Calculated properties

PBE0-D3(BJ)//ωB97X-D3(BJ) predicts that the reactant-side complex (gas-phase insertion, MoOCl4 + SiF2 → MoO(SiClF2)Cl3) (singlet) (remark: not checked against measurements) has a relative enthalpy at 298 K (vs. separated reactants) of -30.0 kJ/mol.